- Ga6P2AsSb3 (space group P3m1), neutral Ga vacancy (next to 3 As and 1 Sb), 36-atom cell: PBEsol (remark: doubtful: the moment doesn't fit the electron count, so bands are partly filled on this k-mesh) net spin magnetisation per cell 0.687 μ_B, largest on-site spin moment 0.056 μ_B
- AcNa2Se4Y (space group P2/m), neutral Ac vacancy, 32-site supercell: r2SCAN net spin magnetisation per cell 3 μ_B, largest on-site spin moment 0.402 μ_B
- cubic O3Y2 (space group Ia-3), As on the O site, 1 out of 24: AM05 net spin magnetisation per cell 1 μ_B, largest on-site spin moment 0.401 μ_B
- Ag2S3SeSnSr (space group P1), vanadium on the Sn site, 1 out of 4: PBEsol net spin magnetisation per cell 1.074 μ_B, largest on-site spin moment 1.008 μ_B
- CuNa5O2S (space group P4/mmm), Co on the Cu site, 1 out of 4: r2SCAN net spin magnetisation per cell 2 μ_B, largest on-site spin moment 1.876 μ_B
- HInK (space group R-3m), neutral In vacancy, 24-site supercell: LAK (remark: doubtful: the moment doesn't fit the electron count, so bands are partly filled on this k-mesh) net spin magnetisation per cell 0.815 μ_B, largest on-site spin moment 0.055 μ_B
- Cs2Se4TlV (space group I-42m), Pb on the Tl site, 1 out of 4: TASK net spin magnetisation per cell 1 μ_B, largest on-site spin moment 0.954 μ_B
- zinc blende CdS, Gd on the Cd site, 1 out of 16: HSE06 (remark: doubtful) net spin magnetisation per cell 6.25 μ_B, largest on-site spin moment 7.018 μ_B
- As2Ga3Sb (space group R3), neutral Ga vacancy (site 4 of 4), 24-site supercell: AM05 (remark: doubtful: the moment doesn't fit the electron count, so bands are partly filled on this k-mesh) net spin magnetisation per cell 0.773 μ_B, largest on-site spin moment 0.119 μ_B
- CsGaSe2 (space group C2/c), Cl on the Se site, 1 out of 16: r2SCAN net spin magnetisation per cell 1 μ_B, largest on-site spin moment 0.254 μ_B
- Al2Cl8Ti (space group C2/c), neutral antisite Al on the Ti sublattice, 44-site supercell: vdW-DF2 net spin magnetisation per cell 7 μ_B, largest on-site spin moment 1.787 μ_B
- 2H-CuO2Y (space group P6_3/mmc), Ir on the Cu site, 12.5% Ir doping: r2SCAN+rVV10 net spin magnetisation per cell 2 μ_B, largest on-site spin moment 1.544 μ_B